With r2SCAN+rVV10, we obtain for the reaction N-H* + InMe3 → N-InMe2* + CH4 (first ligand exchange) on amorphous Si3N4 with 4.3 NH2 and 4.3 NH per nm² (cell area 1.16 nm²) (remark: its edge-sharing tetrahedra may be unusually reactive; one patch of a glass that a learned potential made) a zero-point energy correction to the reaction energy (separated reactants to separated products) of 0.01 eV.

With r2SCAN+rVV10, we obtain for the etch step F2(g) → F (on a further Ge and a further Ge) + F (on the site's neighbour Ge), with the surface's Ge-Ge parted (the first reaction of F2 near the Ge-Ge back bond of (*Ge)2(*GeH)GeF) on H-terminated Ge(100)-(2×1) (one H per dimer atom) (cell area 1.28 nm²) a zero-point vibrational energy (ZPVE) contribution to the reaction energy from isolated reactants to product of 0.03 eV.

With r2SCAN+rVV10, we obtain for the reaction BH2* + H* → BH* + H2(g) (elimination from an adsorbed fragment; the group's H leaves with the other site's H) at neighbouring atoms of two dimers in one row (Si-BH2 and Si-H) on Si(001)-(2×1) with all other surface sites capped by H (2.36 nm² supercell) a ΔZPE of reaction (to separated products) of -0.17 eV.

With r2SCAN+rVV10, we obtain for the reaction O-H* + O-Ni(acac)* → (O)2Ni* + Hacac (later ligand exchange; following O-H* + Ni(acac)2 → O-Ni(acac)* + Hacac; the grafted Ni is bonded to one O, one OH and one Si of the surface) on amorphous SiO2 surface with an OH density of 4.1 nm⁻² (1.45 nm² supercell) (remark: a second program differs on some of this step's energies; a structure isn't fully relaxed; its electronic state is in doubt; one patch of a glass that a learned potential made) a ΔZPE of reaction (to separated products) of -0.04 eV.

Calculations on the reaction SiH2Cl* → SiH2* + Cl* (further dissociation; following SiH2Cl2 → SiH2Cl* + Cl*; the grafted Si is bonded to three W of the surface) on clean W(110) (1.13 nm² supercell) with r2SCAN+rVV10 yield a difference in zero-point energy between products and reactants (products minus reactants) of 0.02 eV.

Calculations on the reaction O-AlMe2* + H2O → O-AlMe(OH)* + CH4 (co-reactant's ligand exchange; following O-H* + AlMe3 → O-AlMe2* + CH4; the grafted Al is bonded to one O and one OH of the surface) on amorphous HfO2 with 6.7 OH per nm² (1.19 nm² cell) with r2SCAN+rVV10 (remark: one patch of a glass that a learned potential made; other bonds change too) yield a zero-point energy correction to the reaction energy from the separated reactants to the separated products of 0.03 eV.

With r2SCAN+rVV10, we obtain for the reaction CH3* + H* → CH4(g) (recombinative desorption) at two top atoms that face each other across a trough (Ge-CH3 and Ge-H) on Si(110) with H termination away from the reaction site (1.25 nm² supercell) (remark: a state with two lone dangling bonds may have a lower, spin-polarized form) a ΔZPE of reaction (to separated products) of 0.01 eV.

With r2SCAN+rVV10, we obtain for the etch step (*NH)(*O)SiF2 + HF(g) + HF(g) → (*NH)SiF3 + *OH + HF(g) (HF breaking the Si-O back bond, with a second HF as the proton's relay; once the site has reacted with 1 HF) on amorphous Si2N2O surface with 1.7 NH2/nm², 3.4 OH/nm² and 3.4 NH/nm² (the Si atom with initial neighbours F 1.58 Å, F 1.60 Å, O 1.62 Å, N 1.68 Å, cleaving its 1.62 Å bond, 1.18 nm² slab cell) (remark: its edge-sharing tetrahedra may be unusually reactive; one patch of a glass that a learned potential made; one site of one small amorphous model; the surface is metastable, as it has a lower form) a zero-point energy correction to the reaction energy from separated reactants to separated products of 0.10 eV.

Calculations on the reaction Al-O + HCl → Al-Cl + H-O of one molecule with one Al-O bond in LaAlO3 in the amorphous state (single typical site, bond length 1.79 Å, target Al coordination: 4 O, leaving O coordination: 2 Al and 1 La, angles to the bond at O: 93°, 126°) with r2SCAN+rVV10 (remark: a learned potential made the glass; other bonds change too; the molecule falls apart with no barrier; the attacked bond doesn't fully break) yield a zero-point energy correction to the reaction energy (relative to the free gas and the empty glass) of 0.16 eV.